| Crystal | Case | Method | Remark | Nuclear quadrupole coupling constant C_Q of ¹⁷O [MHz] | Quadrupolar asymmetry |
|---|---|---|---|---|---|
| low-density non-crystalline InGaZnO4 (mass density 5.53 g/cm³) | O atom (bonded to 1 In, 1 Ga and 2 Zn; 2.84 Å from the defect) at an O vacancy (charge 0; the missing O was bonded to 3 In and 1 Ga; nearest metals In at 2.2 Å, Ga at 2.2 Å, In at 2.4 Å, In at 2.8 Å and In at 3.0 Å) | DFT (r2SCAN) | such values missed their lab check; a learned potential made the glass | 2.36 | 0.48 |